Computed values

Formula, Symmetry, Functional, Longest Re bond length in the first coordination shell [Å]
TiMo2ReS8, Pmm2, PBE+D3(BJ), 2.392